## bare C54-TiSi2(001), surface Ti atom (bonded to 7 Si, and to N of the adsorbate; 0.1 Å above the adsorbate-free surface's top heavy atom; one of 2 alike) beside intact adsorbed Zr(NMe2)4, coverage 0.64 per nm²
PBEsol ΔSCF on r2SCAN+rVV10 geometries results
remark: its lab check passed, but had no case like this; the thin slab distorts; the surface is metastable, as it has a lower form; its calibration, in a metal, may not carry over; a bond of the surface opens
Ti 2p3/2 binding energy (referenced to the Fermi level, calibrated to one measured line): 454.03 eV

## bare Cu(110), reaction CoCp(CO)2 → Co(C5H5)(CO)* + CO* (dissociative adsorption), 1.08 nm² cell
rev-vdW-DF2//r2SCAN+rVV10 results
remark: not checked against measurements
ΔE_rxn from the separated reactants to the product: -1.57 eV
energy of the product at the best site found, relative to the separated reactants: -1.69 eV

## elementary step MoF6(ads) + SiCl3(ads) → MoF5(ads) + SiCl3F(ads) on Mo/Si-terminated tetragonal MoSi2(110)
rev-vdW-DF2 results
remark: this method missed its lab check; DFT didn't follow the whole path
barrier height from the separately adsorbed reactants: 0.58 eV

## dangling bond on a Ge atom back-bonded to three O atoms near the interface between nitrided GeO2 and Ge(001), 5.1 Å into the amorphous GeO2 from interface 1, total charge 0, reaction: Ge• + HF → Ge-F + H
HISS results
remark: one path at one site in one model; the released atom ends up bonded, not free; an end point may not be fully relaxed; the path dips below its end; not checked against measurements
energy of the final state relative to the initial state: -0.11 eV